At the r2SCAN+rVV10 level, C₆H₂Cl₄InN₂S₄ (space group #63) shows a distance to the next valence band of its spin of 0.00 eV.
At the r2SCAN level, AgPd₂Sc₄Zn (space group #166) shows a volume of 19 Å³ per atom.
According to r2SCAN, IrNbTaZr (space group #216) has an energy of formation of -0.4 eV per atom.
According to r2SCAN+rVV10, BiSe₂SnY₄ (space group #10) has an elastic constant (C11) of 118 GPa, an elastic constant (C12) of 37.3 GPa, an elastic constant (C13) of 45.4 GPa, an elastic constant (C22) of 117 GPa, an elastic constant (C23) of 49.1 GPa and an elastic constant (C33) of 109 GPa.
According to r2SCAN+rVV10, Rb2AlBr5 (space group I4mm) has an energy of formation of -1.6 eV per atom.
At the r2SCAN+rVV10 level, As₄AtKO₆ (space group #191) shows a field gradient Vzz (At) of 12.4 ×10²¹ V/m² and a field gradient's asymmetry (At) of 0.00.
According to r2SCAN, Ta4W5Mo4 (space group C2/m) has a permittivity at 633 nm (ε1) of -2.3 and a permittivity at 633 nm (ε2) of 25.
At the r2SCAN level, C36 Cr₂Ti (space group #194) shows a reflectance (450 nm) of 60 %, a reflectance (550 nm) of 63 %, a reflectance (633 nm) of 65 % and a reflectance (650 nm) of 66 %.